DFT results

When Na at an interstitial site in 2H-WSe₂ is calculated with HSE06, the E(1+/0) - E_VBM is 1.46 eV and the E_CBM - E(1+/0) is 0.06 eV.

We ran r2SCAN on a (110)-oriented surface of full-Heusler Ru₂TiGe (Ru₂TiGe termination above Ru₂TiGe) and found that its work function Φ is 4.4 eV.

We ran r2SCAN on a (001)-oriented surface of DyMoO₄Cl (space group C2/m, no. 12) (O termination above Mo) (remark: 4f levels left out) and found that its direction-averaged surface stress (tensile positive) is 1.0 N/m.

When Zn₂SiO₄-II is calculated with r2SCAN, the Si–O nearest-neighbor distance is 1.64 Å and the Zn–O nearest-neighbor distance is 1.96 Å.

We ran r2SCAN+rVV10 on a (110)-oriented surface of CuHg₂GaSe₄ (space group I-42m, no. 121) (half a layer of Hg₂Se₂ termination above CuGaSe₂) and found that its direction-averaged surface stress (tensile positive) is 0.4 N/m.

When interstitial Si in HP2-SiS2 (space group P21/c) (in the growth that favours it most) is calculated with r2SCAN with HSE06 band edges, the formation energy at the VBM for charge state +4 is -0.81 eV, the formation energy at the VBM for charge state +3 is -0.48 eV, the formation energy at the VBM for charge state +2 is -0.51 eV, the formation energy at the VBM for charge state +1 is 1.77 eV, the formation energy at the VBM for charge state 0 is 3.03 eV and the formation energy at the VBM for charge state -1 is 5.97 eV.

We ran r2SCAN with HSE06 band edges on a substitutional Mg impurity at the La site in La(CN₂)Cl (space group P2₁/m, no. 11) (in equilibrium with the phases into which the crystal would decompose) (remark: further charges may be stable) and found that its defect formation energy E^f for a mid-gap Fermi level is 2.35 eV.

When a substitutional Te impurity at the Br site in Nb₃SBr₇ (space group P3m1, no. 156) (site 3d at 0.83 0.17 0.73) is calculated with HSE06, the E(0/1-) - E_VBM is 1.01 eV and the E_CBM - E(0/1-) is 0.60 eV.

We ran DD-RSH-CAM on a substitutional Mg impurity at the In site in CuInW₂O₈ (space group C2/c, no. 15) and found that its E(0/1-) - E_VBM is 1.97 eV and its E_CBM - E(0/1-) is 0.54 eV.

We ran r2SCAN on the neutral Mo vacancy in double perovskite Ba₂MgMoO₆ (Mo-rich) and found that its formation energy is 15.4 eV.

When a (110)-oriented surface of Tl₃BiCl₆ (space group P4₂/m, no. 84) (half a layer of Tl termination above Cl, from the bulk band edges) is calculated with r2SCAN+rVV10, the electron affinity is 3.1 eV.

We ran r2SCAN+rVV10 on a (001)-oriented surface of K₂SmP₂S₇ (space group C2, no. 5) (K termination above S) and found that its displacement of surface potassium atoms away from the middle of the slab is -0.01 Å.